Within ωB97M-V//ωB97X-D3(BJ), gaseous HfCp2Me2 (name: bis(cyclopentadienyl)dimethylhafnium) (remark: an electronic state is unsure) is found to have a C 2p contribution to the hole orbital after ionisation without geometry relaxation of 87 %, a Hf 5d contribution to the hole orbital after ionisation without geometry relaxation of 9 % and a root-mean-square radius of the orbital emptied on vertical ionisation of 2.6 Å.
Within TASK, H-decorated O vacancy near the interface of amorphous SiO$_2$ on amorphous InGaZnO$_4$ (1.3 Å into the a-InGaZnO$_4$ from interface 1) (remark: one site in one model; one charge is only metastable; the glass itself may hold the carrier; the passivant doesn't stay bonded at the defect; includes a wider rearrangement of the stack; the same calculation in HSE06 missed its lab check) is found to have a (+3/+2) charge transition level above the a-InGaZnO$_4$ VBM of 2.62 eV.
Within r2SCAN, an O atom (bonded to 1 Ga and 2 Zn; to 1 In, 1 Ga and 2 Zn without the defect; 3.74 Å from the defect) at interstitial H (charge -1; as a hydroxyl; nearest metals Ga at 2.4 Å, Zn at 2.6 Å, In at 2.7 Å, In at 2.7 Å and Zn at 3.0 Å) in amorphous InGaZnO_x (In/Ga/Zn molar ratio 1/3/6) (remark: not checked against measurements; a learned potential made the glass; metals trap two of the electrons, and in HSE06 such forms are almost never as stable as charge +1; without the cell's charged background, about 0.2 eV higher per unit of positive charge; with the core hole its sign may differ) is found to have an initial-state contribution to the O 1s binding energy shift from the average over O atoms in the defect-free film of -0.30 eV and an O 1s binding energy shift in the initial-state approximation, relative to the same atom without the defect of -0.66 eV.
the reaction HF + Ge(OH)(GeH$_3$)$_3$ → GeH$_4$ + GeF(OH)(GeH$_3$)$_2$ in aqueous solution (solutes in molecular (undissociated) form, 1 M in pure water, implicit solvation only) was studied in PBE0-D3(BJ)/SMD//B3LYP-D4 (remark: checked against only a few measurements; the continuum hydrates HF too weakly), where its free-energy change ΔG from reactants to products at 25 °C equals -30.5 kJ/mol.
Co on In's site in bixbyite In2O3 (Ia-3) (S6-symmetric In site, neutral, 1e20 defects/cm³) was studied in PBEsol (partly with r2SCAN force constants) + T-matrix and Boltzmann transport (remark: the same calculation in r2SCAN missed its lab check), where its lattice thermal conductivity at room temperature with a boundary scattering length of 20 nm equals 3.43 W/mK, its lattice thermal conductivity at room temperature with a boundary scattering length of 100 nm equals 5.73 W/mK and its lattice thermal conductivity at room temperature with a boundary scattering length of 1000 nm equals 9.65 W/mK.
the gas-phase ion-pair formation e⁻ + GePhCl3 → GePhCl2⁺ + Cl⁻ + e⁻ was studied in ωB97M-V//ωB97X-D3(BJ) (remark: not checked against measurements), where its thermodynamic threshold (T = 0 K) equals 7.60 eV.
The metal atom (of those within 4 Å) whose 1s level changes most at an O vacancy (charge +2) in amorphous ternary oxide containing gallium and zinc in a mole ratio of 5 to 1 was studied in LAK ΔSCF on r2SCAN geometries (remark: not checked against measurements; a learned potential made the glass; some sites include a lasting rearrangement of the glass), where its Ga 2p XPS BE shift variability between sites where the probed atom is Ga (1 SD, n = 7) equals 0.47 eV.
Within r2SCAN, a Zn atom (bonded to 4 O; 3.22 Å from the defect) at an O vacancy holding one H (charge -1; as H on metal; the missing O was bonded to 1 In, 1 Ga and 2 Zn; nearest metals In at 1.7 Å, In at 2.1 Å, Zn at 2.2 Å, Ga at 2.7 Å and Zn at 3.2 Å) in amorphous InGaZnO_x (In/Ga/Zn molar ratio 1/1/2) (remark: not checked against measurements; a learned potential made the glass; metals trap two of the electrons, and in HSE06 such forms are almost never as stable as charge +1; includes a lasting rearrangement of the glass; without the cell's charged background, about 0.2 eV higher per unit of positive charge; with the core hole its sign may differ) is found to have an initial-state contribution to the Zn 1s binding energy shift from the average over Zn atoms in the defect-free film of -0.20 eV and a Zn 1s binding energy shift in the initial-state approximation, relative to the same atom without the defect of -0.05 eV.
Within ωB97M-V/C-PCM//B3LYP-D4, the aqueous cleavage of the Zr-O bond of Zr(OH)3-OZr(OH)3 (a cluster model of ZrO2) by NH3 (3 further explicit waters, etchant at 1 mol/L, a path on which the metal first binds the new group) (remark: this method missed its lab check; includes the metal's uptake of water; the metal may hold too few waters; forms with a further bridge, which can be much lower, were left out) is found to have a Gibbs free energy of the reactant complex relative to the separated reactants at 25 °C of -99.1 kJ/mol, a first transition-state free energy referenced to the reactants at infinite separation (zirconium–nitrogen bond formation, 25 °C) of -88.8 kJ/mol, a ΔG of the intermediate vs. separated reactants (bond intact, new ligand other than H2O on the metal, 25 °C) of -144.6 kJ/mol, a ΔG of TS2 vs. separated reactants (Zr–O cleavage, 25 °C) of -64.5 kJ/mol and a Gibbs free energy of the product complex relative to the separated reactants at 25 °C of -85.6 kJ/mol.
The reaction [C4H7O2]* + MoCl5 → Cl* + [C4H7O2]MoCl4 at a full inhibitor layer of butanoic acid (bound by nPrCOOH + OH* → C4H7O2* + H2O; 3.4 per nm²) on a-SiO$_2$ (4.1 OH/nm²) (1.45 nm² surface unit cell, gas-phase pressure of 10 Pa) was studied in transition-state theory on optB88-vdW//r2SCAN+rVV10 (remark: not checked against measurements; one patch of a glass that a learned potential made; the separated products may be too high; the slab has a lower form; with estimated vibrations), where its E$_a$,des of the gaseous product at 400 °C (Arrhenius) equals 1.43 eV and its log10 of the desorption rate constant of the gaseous product in s⁻¹ at 400 °C equals 8.6.
Within r2SCAN, an In atom (neighbours O at 2.06, 2.08, 2.17, 2.20 and 2.22 Å; nearest metal Zn at 2.91 Å; 3.12 Å from the defect) at interstitial H (charge 0; as H on metal; nearest metals Zn at 1.8 Å, Zn at 1.8 Å, In at 3.0 Å, In at 3.1 Å and Zn at 3.2 Å) in amorphous ternary oxide containing indium and zinc in a mole ratio of 1 to 2 (remark: a learned potential made the glass; the structure isn't a minimum in HSE06; this method's Ga and In couplings were 30 to 70% too small in two measured radicals; the isotropic part lacks core polarization; this form is never the stable one in HSE06) is found to have an A$_{iso}$(¹¹⁵In) of -20.1 MHz, a principal ¹¹⁵In hyperfine coupling constant of least magnitude of -19.7 MHz, an A$_{mid}$(¹¹⁵In) (hyperfine principal value of intermediate magnitude) of -20.1 MHz and a largest-magnitude principal value of the ¹¹⁵In hyperfine tensor of -20.6 MHz.
An O atom (bonded to 4 Zn; 3.73 Å from the defect) at interstitial H (charge +1; as a hydroxyl; nearest metals Zn at 2.2 Å, Zn at 2.4 Å, Zn at 2.5 Å, In at 2.6 Å and In at 2.7 Å) in amorphous ternary oxide containing indium and zinc in a mole ratio of 1 to 1 was studied in r2SCAN (remark: such values missed their lab check; a learned potential made the glass; includes a lasting rearrangement of the glass), where its NQCC C_Q for ¹⁷O equals -2.36 MHz and its quadrupole asymmetry parameter η equals 0.74.